Computed values

compound, space group, system, method, result, measured
Sc3Hf5N8, R-3m, -, DFT-r2SCAN, V/N 11.5 Å³/atom, -
Ni7Ti9O24, R3, -, DFT-r2SCAN, V/N 10.1 Å³/atom, -
BiFeO4, I41md, -, r²SCAN+U, E_f -1.26 eV/atom, -
PdCd2In, P63/mmc, -, DFT-r2SCAN, V/N 20.2 Å³/atom, -
LiLuF4, I41/a, -, DFT-r2SCAN, ρ_calc 6.24 g cm⁻³; decomposition energy ΔEd (compound minus competing phases) -23 meV/atom; cohesive energy (E_coh) 5.58 eV/atom, "density = 6.19 g/cm³ (scheelite, single crystal)"
IrS2, P-3m1, (0001) surface, optB86b-vdW, vacuum work function 5.68 eV, -
BaCaH4, P21/c, -, DFT-r2SCAN, ε_elec from r2SCAN 4.06, -
NaBa4Cu3S4F4, P-42m, -, DFT-HSE06, theoretical band gap with SOC 3.03 eV; ρ_calc 5.03 g cm⁻³; decomposition energy ΔEd (compound minus competing phases) 31 meV/atom, -
Bi3O4F, I23, -, DFT-r2SCAN, V/N 16.9 Å³/atom, -
Mg2Cu7Ag3, R-3m, -, DFT-r2SCAN, ρ_calc 7.66 g cm⁻³; decomposition energy ΔEd (compound minus competing phases) 103 meV/atom; cohesive energy (E_coh) 3.24 eV/atom; electronic DOS g(EF) 0.30 per eV per atom, -
Rb3ScBr6, P21/c, -, DFT-HSE06, theoretical minimum direct band gap 4.61 eV; theoretical band gap with SOC 4.57 eV, -
Nb5MoTe4, Cmmm, pair: Mo Nb, a learned potential, "lowest two-atom swap energy from a machine-learned potential (MLIP-relaxed cells, no DFT relaxation) -0.03 eV; ΔE of the lowest-energy other atomic arrangement vs. the reference crystal by machine-learning force field (minimal cells, or any cell if clearly more stable than the reference, MLFF-relaxed and not DFT-relaxed) -1 meV/atom", -
Bi2MgCd2Br12, P-31m, -, DFT-r2SCAN, ρ_calc 4.81 g cm⁻³; cohesive energy (E_coh) 2.50 eV/atom, -
Zr5N6, Cmcm, -, DFT-r2SCAN, V/N 12.3 Å³/atom, -
spinel CdAl2S4, -, (210) surface plane, r²SCAN+rVV10, specific surface energy 0.84 J/m2, -
AlGeTe, R-3m, start: r²SCAN, G₀W₀@r²SCAN, minimum over k of Ec(k) − Ev(k) in r2SCAN-based G0W0 1.25 eV; difference between the direct and fundamental band gaps (G0W0 from r2SCAN) 0.00 eV, -
MoSi2-type ReSi2, -, spin-paired calculation, DFT-r2SCAN, E_f -0.15 eV/atom, "ReSi2 (tetragonal, I4/mmm): formation enthalpy = -90.4 kJ/mol (298 K, uncertainty 31.4 kJ/mol)"
InGaI3, P21/c, -, r²SCAN+rVV10, elastic shear modulus 6 GPa; Young's modulus of elasticity 15 GPa, -
Cu2GaAlTe4, I-4, (102) surface plane, r²SCAN+rVV10, specific surface energy 0.56 J/m2, -
SrCaAlTaO6, Pc, -, DFT-r2SCAN, V/N 11.5 Å³/atom, -
V6ReFe, I4/mmm, (112) surface plane, DFT-r2SCAN, vacuum work function 3.91 eV, -
Na2Dy2Cu4Sc2S9, C2/m, (100) surface plane, DFT-r2SCAN, specific surface energy 0.61 J/m2, -
CuHg2AlTe4, Pmn21, -, DFT-HSE06, theoretical band gap 1.01 eV, -
Cu12Al, Im-3, (310) surface plane, DFT-r2SCAN, specific surface energy 1.54 J/m2, -